crystal; symmetry; case; theory; remark; result
TaMoC2; Imm2; -; GGA-PBEsol; -; "DOS within ~0.2 eV of E_F 0.588 states/eV per atom; average electron speed at the Fermi level 3.344 10⁵ m/s"
IrNi2Cu2; I4/mmm; -; GGA-PBEsol; -; "DOS within ~0.2 eV of E_F 1.413 states/eV per atom; near-E_F spin polarization -49.24 %; maximum site-projected spin moment 0.560 μ_B"
Ba2TiNbO6; P4/mmm; -; DFT-LDA; -; DOS within ~0.2 eV of E_F 0.211 states/eV per atom
CrCoNi2B4; Pm; +0.75% biaxial strain in the (001) plane; GGA-PBEsol; -; "DOS within ~0.2 eV of E_F 0.437 states/eV per atom; elastic strain energy 0.933 meV atom⁻¹; average in-plane stress (tensile positive) 2.998 GPa"
Ga2MgP2; R-3m; -; GGA-PBE; -; "DOS within ~0.2 eV of E_F 0.077 states/eV per atom; polycrystalline shear modulus in the Voigt-Reuss-Hill approximation 41.09 GPa; E_VRH 102.5 GPa; elastic tensor component C11 132.6 GPa; elastic tensor component C12 38.13 GPa; elastic tensor component C13 33.53 GPa"
1H-AlCaSi; -; +1% isotropic strain within the (0001) plane; PW91; -; "DOS within ~0.2 eV of E_F 0.347 states/eV per atom; average electron speed at the Fermi level 6.532 10⁵ m/s"
RbCs; P4/mmm; +1% isotropic strain within the (100) plane; DFT-LDA; -; "DOS within ~0.2 eV of E_F 0.999 states/eV per atom; average electron speed at the Fermi level 4.555 10⁵ m/s; elastic strain energy 0.289 meV atom⁻¹; average in-plane stress (tensile positive) 0.056 GPa"
WMo2GeSi5; Cm; -3.6% uniaxial strain along [010], other dimensions held; GGA-PBEsol; -; "DOS within ~0.2 eV of E_F 0.097 states/eV per atom; elastic strain energy 27.96 meV atom⁻¹; axial stress under uniaxial loading (tensile positive) -19.03 GPa"
SiIn; Fm-3m; -; DFT-LDA; -; "DOS within ~0.2 eV of E_F 0.503 states/eV per atom; average electron speed at the Fermi level 12.22 10⁵ m/s"
AlB2-type hafnium diboride; P6/mmm; -; vdW-DF-cx; -; DOS within ~0.2 eV of E_F 0.100 states/eV per atom
aluminum antimonide; Cmcm; -; r²SCAN+D3(BJ); -; DOS within ~0.2 eV of E_F 0.362 states/eV per atom
TaTiGe2Si2; F222; -; GGA-PBE; -; DOS within ~0.2 eV of E_F 0.292 states/eV per atom
MoVN2; P4/mmm; lattice fixed to that of HfMoN2; GGA-PBEsol; -; "DOS within ~0.2 eV of E_F 0.957 states/eV per atom; average electron speed at the Fermi level 3.175 10⁵ m/s; near-E_F spin polarization 20.71 %; maximum site-projected spin moment 1.114 μ_B"
CuIrTi6; Pm-3; -; WC; -; DOS within ~0.2 eV of E_F 1.340 states/eV per atom
Sn4Ge3C; P-43m; -; r²SCAN; doubtful; DOS within ~0.2 eV of E_F 0.088 states/eV per atom
CuBiOTe; P4/nmm; +0.5% biaxial strain in the (001) plane; MS2; doubtful; DOS within ~0.2 eV of E_F 0.071 states/eV per atom
GeSb2Se4; R-3m; -; optB86b-vdW; doubtful; DOS within ~0.2 eV of E_F 0.233 states/eV per atom
NiIrSi2; Pmn2_1; +1.5% shear, axes [100] and [001]; r²SCAN; -; "DOS within ~0.2 eV of E_F 0.156 states/eV per atom; elastic strain energy 1.153 meV atom⁻¹; shear stress component 1.850 GPa"
1T-NiTe2; P-3m1; +2% biaxial strain in the (0001) plane; r²SCAN+rVV10; -; "DOS within ~0.2 eV of E_F 0.494 states/eV per atom; average electron speed at the Fermi level 5.775 10⁵ m/s; elastic strain energy 7.907 meV atom⁻¹; average in-plane stress (tensile positive) 2.801 GPa"
nickel dioxide; Cmcm; -; r²SCAN+rVV10; -; DOS within ~0.2 eV of E_F 0.496 states/eV per atom
bcc ruthenium; -; -; GGA-PBEsol; -; "DOS within ~0.2 eV of E_F 1.901 states/eV per atom; average electron speed at the Fermi level 3.794 10⁵ m/s; energy relative to hcp 660.4 meV atom⁻¹"
Ga4Na; I4/mmm; -2.4% isotropic strain within the (001) plane; GGA-PBE; -; "DOS within ~0.2 eV of E_F 0.208 states/eV per atom; average in-plane stress (tensile positive) -2.053 GPa"
MoTiZr2N4; I-4m2; -1% isotropic strain within the (001) plane; DFT-LDA; -; DOS within ~0.2 eV of E_F 0.551 states/eV per atom
TaInS2; P-6m2; +1% uniaxial strain along [1-100]; GGA-PBE; -; "DOS within ~0.2 eV of E_F 0.315 states/eV per atom; average electron speed at the Fermi level 5.081 10⁵ m/s; elastic strain energy 0.871 meV atom⁻¹; axial stress under uniaxial loading (tensile positive) 1.261 GPa"